First-principles data

Compound & Space group & System & Theory & Work function [eV] \\
\hline
tetragonal In₈Se & I4/mmm & (211) surface plane & r²SCAN+rVV10 & 4.30 \\
tetragonal ScWC₂ & I4₁/amd & (001) surface plane & r2SCAN & 3.75 \\
rhombohedral Sm₂Cr₂Fe₁₅ & R3̄m & (101̄1) surface plane & r2SCAN & 3.65 \\
tetragonal La₃Ni₂B₂N₃ & I4/mmm & (114) surface plane, NSP calculation & r2SCAN & 2.19 \\
monoclinic Rh₂Pt₇ & C2/m & (113̄) surface plane & r²SCAN+rVV10 & 5.62 \\
hexagonal Ti₂SiC & P6₃/mmc & (101̄0) surface plane & r2SCAN & 4.11 \\
hexagonal V₃GeC₂ & P6₃/mmc & (101̄0) surface plane & r2SCAN & 4.07 \\
hexagonal Nd₂Zn₆Ge₃ & P6̄2m & (101̄0) surface plane & r2SCAN & 3.49 \\
CaZr2Ir2 & I4/mmm & (103) surface & r2SCAN & 3.16 \\
tetragonal Y₅GeS₄ & I4/m & (310) surface plane & r2SCAN & 2.58 \\
monoclinic Ca₂Pd₂Cd & C2/c & (101) surface plane & r2SCAN & 3.30 \\
orthorhombic HfTiSb & Pnma & (210) surface plane & r2SCAN & 3.88 \\
orthorhombic Mo₅GaC₂ & Immm & (121) surface plane & r2SCAN & 4.44 \\
triclinic LiAg₃O₄ & P1̄ & (11̄1) surface plane & r2SCAN & 5.49 \\
hexagonal Tb₂PbN & P6₃/mmc & (101̄0) surface plane & r2SCAN & 3.11 \\
hexagonal Zr₅GaSb₃ & P6₃/mcm & (0001) surface plane & r2SCAN & 3.46 \\